With r2SCAN+D3(BJ), we obtain for a neutral hafnium vacancy (next to 6 Se) in Hf3Zr2S6Se4 [P3m1] (45-atom cell, chemical potentials of the pure elements) an E_form of 8.2 eV. Calculations on a neutral barium vacancy in Ba2CrNbO6 [Fm-3m] (40-atom cell, chemical potentials of the pure elements) with r2SCAN+rVV10 (remark: not the ground state) yield an E_form of 8.3 eV. Calculations on a neutral rhodium vacancy in La2RhGe [Amm2] (24-atom cell, chemical potentials of the pure elements) with r2SCAN+SOC (remark: doubtful: it includes the strain energy of another functional's geometry) yield an E_form of 1.4 eV. Calculations on a neutral tellurium-on-germanium antisite defect in La4GePTe2 [P2/m] (32-atom cell, chemical potentials of the pure elements) with DFT (r2SCAN) yield an E_form of -1.4 eV. Calculations on a neutral Te-on-Sn antisite (site 1 of 2) in PbSn3Te4 [Cmmm] (32-atom cell, from the pure elements) with DFT (PBEsol) yield an E_form of 1.6 eV. With DFT-LDA, we obtain for a neutral Ti vacancy in TiAl7 [Fm-3m] (32-atom cell, Ti-rich) (remark: doubtful: it includes the strain energy of another functional's geometry) an E_form of 1.4 eV. Calculations on a neutral silicon-on-nickel antisite defect in Ti3Ni3Ge2Si [P-62m] (27-atom cell, chemical potentials of the pure elements) with hybrid DFT (HSE06) (remark: doubtful: it includes the strain energy of another functional's geometry) yield an E_form of 1.0 eV. Calculations on a neutral carbon interstitial in PdNi3Ga3Al [R3] (32-atom cell, chemical potentials of the pure elements) with r2SCAN+rVV10 yield an E_form of 2.9 eV. Calculations on a neutral sulfur vacancy (site 6 of 7) in a sheet of Nb2Mo3S7Se3 (30-atom cell, chemical potentials of the pure elements) with DFT (PBEsol) yield an E_form of 2.9 eV. Calculations on a neutral hafnium vacancy in magnesium hafnate [R-3] (40-atom cell, chemical potentials of the pure elements) with r2SCAN+D3(BJ) yield an E_form of 16.6 eV. Calculations on a neutral B vacancy (next to 6 Ir) in Pu2Ir3Rh3B4 [P6/mmm] (24-atom cell, from the pure elements) with DFT (PBEsol) yield an E_form of 0.2 eV. With DFT-LDA, we obtain for a neutral oxygen interstitial in sodium orthotitanate [P-1] (36-atom cell, chemical potentials of the pure elements) (remark: doubtful: it includes the strain energy of another functional's geometry) an E_form of -0.2 eV.